Ti3CdC (Pm-3m): calculated and measured properties

Lattice constant a. Calculations give 4.19 Å with DFT (PBEsol). Measurements give 4.229 Å (cubic antiperovskite).